Simulation summary

Manganese in an interstitial position neighboring gold at a substitutional site in diamond cubic Si (lowest formation energy configuration for each q) was studied in HSE06, where its change in formation energy at a hydrostatic volume change of -1.5% (charge -1, Fermi level at the valence band top) equals 120 meV, its change in formation energy at a hydrostatic volume change of +1.5% (charge -1, Fermi level at the valence band top) equals -118 meV, its change in formation energy at -2% biaxial strain in the (001) plane in the most favourable orientation (charge -1, Fermi level at the valence band top) equals 88 meV, its change in formation energy at +2% biaxial strain in the (001) plane in the most favourable orientation (charge -1, Fermi level at the valence band top) equals -381 meV, its change in formation energy at -1% strain under uniaxial stress along [110] in the most favourable orientation (charge -1, Fermi level at the valence band top) equals -36 meV and its change in formation energy at +1% strain under uniaxial stress along [110] in the most favourable orientation (charge -1, Fermi level at the valence band top) equals -94 meV.
An O atom (bonded to 3 Ga at 1.82 to 1.92 Å) (the higher in coupling of 2 such) in amorphous In-Ga-O with In:Ga = 1:5 (quenched structure 8, no defects) was studied in r2SCAN with semicore states (remark: such values missed their lab check; a learned potential made the glass), where its quadrupole coupling C_Q of ¹⁷O equals 5.35 MHz.
interstitial C near the interface of nitrided SiO2 on the polar faces of 4H-SiC (5.6 Å into the amorphous SiO2 from interface 2, the C face, (000-1), of 4H-SiC against nitrided SiO2, bonded to 2 O + 1 Si at charge +2, bonded to 1 O + 2 Si at charge -2, Fermi level at the VBM of 4H-SiC, against graphite) was studied in HSE06 (remark: one site in one model; includes a wider rearrangement of the stack; not checked against measurements), where its formation energy (charge 0) equals 4.24 eV.
planar-constrained hexagonal h-AlN with 4.17% of the cations replaced by Sr and 4.17% by Hf (unstressed, disorder represented by a single Al44Sr2Hf2N48 quasirandom cell) was studied in r2SCAN (remark: not checked against measurements), where its lattice constant a equals 3.349 Å and its lattice constant c equals 4.248 Å.
Within binary-encounter-Bethe (BEB) theory on G0W0 levels//ωB97X-D3(BJ), gaseous RhFCl2 (name: dichlorofluororhodium) (remark: not checked against measurements) is found to have a total electron-impact ionization cross section at 100 eV of 12.7 Å², a total electron-impact ionization cross section at 200 eV of 10.5 Å², a total electron-impact ionization cross section at 500 eV of 6.39 Å² and a total electron-impact ionization cross section at 1000 eV of 3.92 Å².
Within PBEsol ΔSCF on r2SCAN+rVV10 geometries, an N atom (in C2H6N; bonded to 2 C, and to Si of the surface) of reacted Sn(NMe2)4 (split into C6H18N3Sn (on Ge and Si) and C2H6N (on Si)) on clean Si0.5Ge0.5(100)-p(2×2) with buckled dimers (θ = 0.82 nm⁻²) (remark: its lab check passed, but had no case like this; one random arrangement of the alloy; other products may be lower) is found to have a core-level N 1s binding energy (from the vacuum level of the adsorbate-free surface, calibrated to one measured line) of 403.29 eV.
Within PBEsol, the band of the Si-O stretch of OH bonded to Si (mixed with the motion of the slab's own bonds; 2 modes per cell) at the reacting site before the step O-H* + HfCl4 → O-HfCl3* + HCl on α-cristobalite SiO2(101) surface with 2.4 trimethylsiloxy and 2.4 OH groups per nm² (slab model with a cell area of 1.6 nm²) (remark: not checked against measurements; one of several forms of this termination) is found to have an infrared intensity (per cell, field normal to the surface) of 30 km/mol.
Within PBEsol ΔSCF on r2SCAN geometries, hydrogen in an interstitial position neighboring a substitutional magnesium impurity at the aluminum site in rhombohedral LaAlO3 [R-3c] (charge 0, atom: O with 1 Al at 1.84 Å, 1 Mg at 2.00 Å and 4 La at 2.54 to 2.87 Å, 2.0 Å from the defect) (remark: such values missed their lab check) is found to have a core-level O 1s binding-energy shift (relative to the perfect crystal) of -0.39 eV.